Simulation summary

Si(001)-(2×1) slab with the remaining surface sites passivated by hydrogen, band of the umbrella of SiH3 bonded to Si (2 modes per cell) at the reacting site after the step Si2H6(g) → SiH3* + SiH3* (at the two atoms of one dimer (bare Si and bare Si)), 2.4 nm² supercell
functional: PBEsol
remark: not checked against measurements; the product may have lower forms; rough, from few k-points
infrared intensity (per cell, summed over both in-plane directions): 270 km/mol